DFT results

At the DFT (r2SCAN) level, Pb7SnSe8 [Fm-3m] (-0.5% biaxial strain in the (001) plane) shows a strain energy per atom of 0.698 meV per atom and an avg. in-plane stress (+ = tension) of -0.727 GPa.
According to DFT (PBEsol), PdFe5B2 [Immm] (non-spin-polarized) has an average volume per atom of 10 Å³ per atom.
At the DFT (LDA) level, TaSe2 [R-3m] ((0001) plane strained biaxially by -0.8%) shows a mean density of states in a window of roughly ±0.2 eV centred on EF of 0.546 states/eV per atom and an avg. Fermi velocity vF of 4.930 10⁵ m/s.
At the PET-OMat-S (machine-learned potential) level, LaYbH2O4 [Pm] ((100) plane strained biaxially by -1.6%) shows a strain energy per atom of 3.003 meV per atom and an avg. in-plane stress (+ = tension) of -2.594 GPa.